1. Pd4GeSi in C2/m, No. 12, -3.6% biaxial strain parallel to (001), zero out-of-plane strain: PBE near-Fermi-level density of states (DOS, window half-width ≈ 0.2 eV) 0.307 states/eV per atom
2. C15 NaAu2: r2SCAN near-Fermi-level density of states (DOS, window half-width ≈ 0.2 eV) 0.229 states/eV per atom
3. ZrNi2 in Fd-3m: PBE near-Fermi-level density of states (DOS, window half-width ≈ 0.2 eV) 1.048 states/eV per atom
4. L12 MnZn3 in Pm-3m: rSCAN (remark: not the ground state) near-Fermi-level density of states (DOS, window half-width ≈ 0.2 eV) 0.478 states/eV per atom, mean Fermi speed 6.678 10⁵ m/s, spin polarisation in the vicinity of the Fermi level -42.64 %, largest local magnetic moment (spin contribution) 3.454 Bohr magnetons [expt.: MnZn3 (α): ordered moment 2.5 μB (for Mn, neutron diffraction)]
5. intermetallic Li2InHg in Fm-3m, No. 225, pressure: 2 GPa: PBEsol near-Fermi-level density of states (DOS, window half-width ≈ 0.2 eV) 0.276 states/eV per atom, G_Hill 25.60 GPa, Young's modulus E in the Hill approximation 65.21 GPa, elastic stiffness c11 62.50 GPa, elastic stiffness c12 40.83 GPa, elastic stiffness c44 44.95 GPa
6. Hf5B4N in R-3m, No. 166: PBEsol near-Fermi-level density of states (DOS, window half-width ≈ 0.2 eV) 0.367 states/eV per atom
7. La2AsO2 in I4/mmm, No. 139: WC near-Fermi-level density of states (DOS, window half-width ≈ 0.2 eV) 0.229 states/eV per atom
8. potassium palladium bromide K2PdBr4 in I4/mmm, No. 139: PBEsol (remark: doubtful) near-Fermi-level density of states (DOS, window half-width ≈ 0.2 eV) 0.190 states/eV per atom
9. fcc Fe in Fm-3m: revPBE (remark: not the ground state) near-Fermi-level density of states (DOS, window half-width ≈ 0.2 eV) 1.575 states/eV per atom, mean Fermi speed 3.447 10⁵ m/s, spin polarisation in the vicinity of the Fermi level 28.09 %, largest local magnetic moment (spin contribution) 1.260 Bohr magnetons [expt.: ordered moment 0.7 μB (γ, for Fe, neutron diffraction)]
10. intermetallic IrPt in R-3m, No. 166, +3% (10-10) biaxial strain: r2SCAN near-Fermi-level density of states (DOS, window half-width ≈ 0.2 eV) 1.365 states/eV per atom, mean Fermi speed 4.644 10⁵ m/s, strain energy 38.31 meV atom⁻¹, average in-plane normal stress (+ tensile, − compressive) 13.08 GPa
11. CdSbSnI in Pmmn, No. 59, pressure: 1 GPa: PBE+D3(BJ) near-Fermi-level density of states (DOS, window half-width ≈ 0.2 eV) 0.367 states/eV per atom
12. L21 InAg2La, +3% biaxial strain parallel to (110), zero out-of-plane strain: LDA near-Fermi-level density of states (DOS, window half-width ≈ 0.2 eV) 0.463 states/eV per atom, mean Fermi speed 5.732 10⁵ m/s